one N2 molecule on free-standing monolayer h-BN with a ten-atom hole (two fused rings) whose 8 rim atoms each carry one H, relaxed defect has out-of-plane asymmetry, one face labeled upper, at the transition state for passing through it | r2SCAN+rVV10 | widening of the opening (mean in-plane move of the nearest atoms away from the guest): 0.10 Å | largest displacement of an atom of the sheet: 1.15 Å | deformation energy of the sheet: 0.15 eV | net spin moment: 0.00 μB